bare Ru(0001), reaction SiH(NMe2)3 → Si(NMe2)3* + H* (SiH(NMe2)3 = tris(dimethylamino)silane) at a full inhibitor layer of (dimethylamino)trimethylsilane (bound by SiMe3(NMe2) → SiC5H14N* + ½ H2; 1.9 per nm²), 1.57 nm² cell; rev-vdW-DF2//r2SCAN+rVV10 (remark: not checked against measurements; the inhibitors move aside, over an unknown barrier); ΔE, separated reactants → adsorbed products: -0.90 eV
the reaction Ni(iPr-amd)* + H* → Ni* + HiPr-amd* on Ni-terminated δ-Ni2Si(100) (axes b < a < c), HiPr-amd: N,N'-diisopropylacetamidine, iPr-amd: N,N'-diisopropylacetamidinate; r2SCAN+rVV10//rev-vdW-DF2 (remark: this method puts whole depositions too far uphill); surface reaction energy ΔE, each adsorbate in its own cell: 0.17 eV
(Ga, F) co-substituted perovskite SrTiO3 (1 Ga on Ti sites and 1 F on O sites per 8 formula units), lowest arrangement found, stress-free, space group Pm, pseudocubic axes a ≤ b ≤ c, single domain at 0 K and fixed strain; DFT-LDA (remark: the same calculation in r2SCAN+rVV10 missed its lab check; the cell is polar, so this may be a frozen ferroelectric's response; omits the quantum motion that keeps real SrTiO3 non-polar); orientationally averaged static dielectric constant: 168; static ε_r (E ∥ a): 160; static ε_r along b: 186; c-axis static κ: 159
Nb, substitutional Ru; GGA-PBEsol (remark: this method makes the host too soft in shear; this method missed its lab check); formation energy sensitivity to equibiaxial tensile strain in the (110) plane, ∂E_form/∂ε: 29 meV/%; ∂E_form/∂ε for [100] uniaxial loading with free lateral relaxation, tensile strain positive: 18 meV/%
surface reaction Hacac(ads) → acac(ads) + H(ads) on Pt(111), Hacac: acetylacetone (enol), acac: acetylacetonate; RPBE//rev-vdW-DF2 (remark: the reactant is unbound in this method, so this means little); energy barrier for the surface reaction from the adsorbed initial state: 0.45 eV
gas-phase formation of SiCl3OCH(CH3)2 and H2 from SiHCl3 and CH3CH(CH3)OH by protonolysis; transition-state theory with Eckart tunneling on PW6B95-D3(BJ)//ωB97X-D3(BJ) (remark: the same calculation in ωB97M-V missed its lab check on rates); base-10 logarithm of the limiting high-pressure rate constant k_∞ in cm³ molecule⁻¹ s⁻¹ at 100 °C: -30.0; base-10 logarithm of the limiting high-pressure rate constant k_∞ in cm³ molecule⁻¹ s⁻¹ at 200 °C: -27.0; base-10 logarithm of the limiting high-pressure rate constant k_∞ in cm³ molecule⁻¹ s⁻¹ at 300 °C: -25.1; base-10 logarithm of the limiting high-pressure rate constant k_∞ in cm³ molecule⁻¹ s⁻¹ at 400 °C: -23.6
wurtzite ZnO (space group P63mc), La on Zn's site, charge +1, no free-carrier scattering, 1e20 defects/cm³, averaged over directions; PBEsol (partly with r2SCAN force constants) + T-matrix and Boltzmann transport (remark: the same calculation in r2SCAN missed its lab check on dopants that give free carriers; the defect's scattering is probably a little low); lattice thermal conductivity κ_L at 300 K for a boundary mean free path of 20 nm: 8.42 W/(m K); lattice thermal conductivity κ_L at 300 K for a boundary mean free path of 100 nm: 14.0 W/(m K); lattice thermal conductivity κ_L at 300 K for a boundary mean free path of 1000 nm: 19.4 W/(m K)
BH3 on clean Co(0001), coverage 1.19 per nm², intact; rev-vdW-DF2 (remark: the same calculation in r2SCAN+rVV10 missed its lab check); energy of adsorption from half an isolated B2H6 molecule: -1.30 eV
the gas-phase ion-pair formation e⁻ + BH3(NMe3) → BH2(NMe3)⁺ + H⁻ + e⁻; CCSD(T)//ωB97X-D3(BJ) (remark: not checked against measurements); thermochemical threshold at 0 K: 8.75 eV
α-Al2O3 (space group R-3c), pair made of an interstitial H atom and a vacancy on the Al sublattice, charge -1, spin 1/2, about C1 symmetry, nucleus: O with 3 Al at 1.78 to 1.86 Å and 1 H at 2.04 Å, 3.14 Å from the atom with the most spin; r2SCAN on HSE06 geometries; electric quadrupole interaction constant eQV_zz/h of O-17: -1.48 MHz; Voronoi spin population of the atom: 0.036 electrons
CoAl (space group Pm-3m), free-standing 1.87 nm thick (111) film, 23 atomic layers, both faces Al-terminated, 300 K, current along [1-21]; r2SCAN on rescaled PBEsol geometries (remark: not checked against measurements); Sharvin conductance per unit width with E_F shifted by -0.2 eV: 11.8 G₀/nm; Sharvin conductance per unit width with E_F shifted by -0.1 eV: 12.2 G₀/nm; Sharvin conductance per unit width with E_F shifted by +0.1 eV: 10.2 G₀/nm; Sharvin conductance per unit width with E_F shifted by +0.2 eV: 9.77 G₀/nm
CH2NCH2(a) → CH2NCH(a) + H(a) on the Cu(111) facet; harmonic transition-state theory on rev-vdW-DF2 (remark: this method missed its lab check on barriers); log10(k_1/s⁻¹), forward step, T = 200 °C: 2.1; log10(k_1/s⁻¹), forward step, T = 300 °C: 4.2; log10(k_1/s⁻¹), forward step, T = 400 °C: 5.6; common logarithm of the rate constant of the back reaction in s⁻¹ per site, at 300 °C and unit coverages: 8.6
otherwise H-covered 4H-SiC(000-1) with bilayer steps, reaction SiHCl3(g) → SiHCl2* + Cl* (dissociative adsorption) at two neighbouring atoms of a step's edge (bare Si and bare Si), 2.62 nm² cell; transition-state theory on rev-vdW-DF2//r2SCAN+rVV10 (remark: r2SCAN+rVV10 missed its lab check on barriers; a lower path may exist; a spin crossing wasn't calculated; its electronic state is in doubt); log10(k/s⁻¹) from the adsorbed state at 1100 °C: 12.2
AlN(10-10) (clean surface), N atom (in C6H18HfN3; bonded to 2 C and Hf, and to Al of the surface; one of 2 alike) of the adsorbed product of the step Hf(NMe2)4 → Hf(NMe2)3* + NMe2*, coverage 1.08 per nm²; r2SCAN+rVV10 (remark: the product may have lower forms); d_min(N–C): 1.46 Å; maximum bond distance r_max(N–C): 1.47 Å; N–Hf bond length: 2.31 Å; nitrogen–aluminum bond distance to the surface: 1.93 Å; z − z(top heavy atom of the adsorbate-free surface): 1.9 Å
the gas-phase dissociative electron attachment e⁻ + NbFCl3 → NbCl3⁻ + F; r2SCAN-D4//ωB97X-D3(BJ) (remark: not checked against measurements); thermochemical threshold at 0 K: 3.68 eV
Ce-substituted Pca2₁ Hf0.5Zr0.5O2, 6.25% of cation sites, (001) film at 0% biaxial strain, one quasi-random Hf15Zr15Ce2O64 cell, lowest unconstrained path found for polarization reversal in 32 formula units; DFT-LDA (remark: not checked against measurements); energy barrier to polarisation reversal, ΔE_b: 38.6 meV per formula unit
OSG network (SiCOH) of composition Si27C18O45H54 with 1.5 silicon atoms per CH3 group, reaction Si-O + H2O → Si-OH + H-O of one molecule with one Si-O bond, at one 1.63 Å bond picked as typical, with the attacked Si bonded to 3 O and 1 C, and the leaving O to 2 Si at an angle of 145° to the bond; PBE0-D3(BJ) on r2SCAN+rVV10 geometries (remark: the glass is a bond-switching model); calculated Γ-point band gap of the cell before the molecule is introduced: 7.91 eV; calculated E_g (supercell, Γ, pre-reaction complex): 7.88 eV; calculated Γ-point band gap of the cell at the transition state: 7.30 eV; calculated zone-center band gap of the reacted supercell: 7.91 eV
the reaction Mo(PhEt)2* → Mo(cyclo[C(CHCH3)CHCHCHCHCH])(PhEt)* + H* on Mo(110) precovered with 9.1 O per nm², 1.75 nm² cell, PhEt: ethylbenzene; rev-vdW-DF2 (remark: this method missed its lab check on clean surfaces' barriers; any barrier to entering the layer is left out); energy of the activated complex relative to the reactant in the gas phase: -1.06 eV
rutile TiO2, titanium–oxygen divacancy, charge -2; r²SCAN; Bader charge on a single O atom at 2.1 Å from the defect centre: -1.04 e; average Bader charge of 2 O atoms 2.3 Å from the defect center: -1.00 e; Bader charge on a single O atom at 2.5 Å from the defect centre: -1.02 e; Bader charge on a single Ti atom at 2.5 Å from the defect centre: 2.26 e; average Bader charge of 2 O atoms 2.9 Å from the defect center: -1.19 e; average Bader charge of 2 O atoms 3.0 Å from the defect center: -1.20 e
an N vacancy near the interface of Si3N4 on the polar faces of Al0.25Ga0.75N, 4.0 Å into the amorphous Si3N4 from interface 2, the N face, (000-1), of Al0.25Ga0.75N against Si3N4, at a site bonded to 3 Si; HSE (remark: one site in one model; the defect moves or rebonds away from this site; this method missed its lab check); effective Hubbard correlation energy U of the defect at charge 0: -1.06 eV
Ge(100)-(2×1), with one H on each dimer atom, etch step (*Ge)2(*GeH)GeH + H2O(g) → (*Ge)(*GeH)GeH(OH) + *GeH (H2O breaking the Ge-Ge back bond), 1.28 nm² cell; ωB97M-V//r2SCAN+rVV10 (remark: not checked against measurements); E_ads before reaction (negative = bound): -0.26 eV; energy change from the separated reactants to the product: 0.75 eV
the gas-phase reaction InH → In + H; a collision-limit estimate on ωB97M(2)//PBE0-D3(BJ) (remark: not checked against measurements; spin-orbit coupling is treated only roughly); maximum possible log10 k∞ at 200 °C, k∞ in s⁻¹: -11.6; maximum possible log10 k∞ at 300 °C, k∞ in s⁻¹: -6.9; maximum possible log10 k∞ at 400 °C, k∞ in s⁻¹: -3.7
α-quartz SiO2, pair made of a C atom occupying an O lattice site and an Al atom occupying a Si lattice site, charge +3, atom: C with 1 O at 1.12 Å and 1 Si at 1.99 Å, part of the defect; r²SCAN; net Bader charge on C in the ground state: 1.03 e
amorphous multicomponent oxide with In, Ga and Zn cations in a mole ratio of 3:1:2, O atom (bonded to 3 In and 1 Zn; 3.10 Å from the defect) at an O vacancy holding one H (charge +1; as H on metal; the missing O was bonded to 2 In, 1 Ga and 1 Zn; nearest metals In at 2.0 Å, In at 2.2 Å, Ga at 2.3 Å, Zn at 2.9 Å and Ga at 3.3 Å); r²SCAN (remark: not checked against measurements; a learned potential made the glass; without the cell's charged background, about 0.2 eV higher per unit of positive charge; with the core hole its sign may differ); initial-state O 1s core-level binding energy shift relative to the O average in the defect-free film: -0.18 eV; O 1s BE shift (initial state only, same atom, defective minus pristine): -0.28 eV